{"formula": "CuI dissociation (CuI* → Cu* + I*) on Al-terminated θ-CuAl2(001) carrying 6.2 preadsorbed C2H5 per square nanometre", "case": "A = 1.46 nm²", "xc": "harmonic transition-state theory on optB88-vdW//rev-vdW-DF2", "remark": "the same calculation in rev-vdW-DF2 missed its lab check on clean surfaces' barriers; the surface itself rearranges; the layer rearranges into a lower form than its reference; an adsorbed atom has sunk below the surface; the layer has a lower arrangement that the search missed; the barrier may be too high, as the path starts above the reactants' lowest state; the saddle has no imaginary mode on a rigid slab", "log10 of the backward rate constant in s⁻¹ (300 °C, per site at unit coverages)": 5.5}
{"formula": "dissociation of adsorbed Mo(cyclo[CCHCHCHCH])(CO)2(NO) into Mo(CO)2(NO)* and cyclo[CCHCHCHCH]* on Mo(321)", "xc": "harmonic transition-state theory on rev-vdW-DF2", "remark": "this method missed its lab check on barriers", "log10 of the backward rate constant in s⁻¹ (300 °C, per site at unit coverages)": -2.6}
{"formula": "the reaction SiHI2* → SiI2* + H* on Si-terminated Mo3Si(110) precovered with 4.4 Cl per nm²", "case": "1.35 nm² cell", "xc": "harmonic transition-state theory on r2SCAN+rVV10//rev-vdW-DF2", "remark": "the same calculation in rev-vdW-DF2 missed its lab check on clean surfaces' barriers", "log10 of the backward rate constant in s⁻¹ (300 °C, per site at unit coverages)": 11.6}
{"formula": "SiI2OC(CH3)(CHC(CH3)(O))* → acac* + SiI2* on Co/Si-terminated CoSi2(110)", "case": "acac: acetylacetonate", "xc": "harmonic transition-state theory on r2SCAN+rVV10//rev-vdW-DF2", "remark": "the same calculation in rev-vdW-DF2 missed its lab check on barriers; an adsorbate has partly split", "log10 of the backward rate constant in s⁻¹ (300 °C, per site at unit coverages)": 8.9}
{"formula": "the reaction SiH4* + Cl* → SiH3* + HCl* on Ru/Si-terminated CsCl-type RuSi(110) precovered with 7.2 Cl per nm²", "case": "0.97 nm² cell", "xc": "harmonic transition-state theory on rev-vdW-DF2", "remark": "this method missed its lab check on clean surfaces' barriers; an adsorbed state may be short-lived; the surface itself rearranges; the layer rearranges into a higher form than its reference, and a lower one may exist", "log10 of the backward rate constant in s⁻¹ (300 °C, per site at unit coverages)": 7.1}
{"formula": "acac(ads) + H2O2(ads) → Hacac(ads) + OOH(ads) on Cu(111)", "case": "Hacac: acetylacetone (enol), acac: acetylacetonate", "xc": "harmonic transition-state theory on rev-vdW-DF2", "remark": "this method missed its lab check on barriers", "log10 of the backward rate constant in s⁻¹ (300 °C, per site at unit coverages)": 11.8}
{"formula": "Al(CH2CHCH2)I2* → AlI2* + CH2CHCH2* on Al-terminated NiAl(100)", "xc": "harmonic transition-state theory on RPBE//rev-vdW-DF2", "remark": "an adsorbate has partly split", "log10 of the backward rate constant in s⁻¹ (300 °C, per site at unit coverages)": 6.1}
{"formula": "the reaction Ir(MeCp)(cod)* → Ir(cyclo[CCH2CH2CHCHCH2CH2CH])(MeCp)* + H* on Ir(111) precovered with 3.7 N per nm²", "case": "1.61 nm² cell, cod: 1,5-cyclooctadiene", "xc": "harmonic transition-state theory on RPBE//rev-vdW-DF2", "remark": "an adsorbate's ring lies on the surface, and has nearly left its metal", "log10 of the backward rate constant in s⁻¹ (300 °C, per site at unit coverages)": 5.5}
{"formula": "reaction Ru(dmbd)(CO)3* + O* → Ru(dmbd)(CO)2* + CO2* on Ru(10-15)", "case": "dmbd: 2,3-dimethylbutadiene", "xc": "harmonic transition-state theory on optB88-vdW//rev-vdW-DF2", "remark": "the same calculation in rev-vdW-DF2 missed its lab check on barriers; a bond is so stretched that an adsorbate may be little more than its pieces; the barrier may be far too high, as the path may not begin at the reactant's lowest pose; only an estimate, as no saddle converged", "log10 of the backward rate constant in s⁻¹ (300 °C, per site at unit coverages)": 0.6}
{"formula": "elementary step SiHCl3* → SiCl3* + H* on the Si-terminated ZrSi2(021) surface, axes c < a < b", "xc": "harmonic transition-state theory on RPBE//rev-vdW-DF2", "log10 of the backward rate constant in s⁻¹ (300 °C, per site at unit coverages)": 0.8, "log10 of the reaction probability per collision from the gas (300 °C)": -10.0}
{"formula": "reaction CoCp(CO)* → Co(CO)* + (Cp)* on Co(0001)", "xc": "harmonic transition-state theory on r2SCAN+rVV10//rev-vdW-DF2", "remark": "the same calculation in rev-vdW-DF2 missed its lab check on barriers; a ligand is bound by another atom than usual; the saddle has no imaginary mode on a rigid slab; its magnetic state may differ from rev-vdW-DF2's; the barrier may be far too high, as the path may not begin at the reactant's lowest pose", "log10 of the backward rate constant in s⁻¹ (300 °C, per site at unit coverages)": 10.0}
{"formula": "the reaction SiH2Cl2* → SiH2Cl* + Cl* on Ni/Si-terminated NiSi(111) precovered with 2.6 PF3 per nm²", "case": "1.16 nm² cell", "xc": "harmonic transition-state theory on RPBE//rev-vdW-DF2", "remark": "the saddle is mainly another motion than the bond's breaking", "log10 of the backward rate constant in s⁻¹ (300 °C, per site at unit coverages)": -3.8, "log10 of the reaction probability per collision from the gas (300 °C, if the layer doesn't block it)": -16.2}